Simulation summary

When an O vacancy with added N near the interface of amorphous HfO2 on amorphous SiO2 (5.5 Å into the amorphous HfO2 from interface 1) is calculated with HSE06 hybrid DFT (remark: one site in one model; the defect moves or rebonds away from this site), the net spin polarization N↑ − N↓ in charge state +3 is 0.00 Bohr magnetons, the N–O bond length, the shortest bond of the N atom, in charge state +3 is 1.406 Å and the IAO charge of the N atom, charge state +3 is -0.15 e.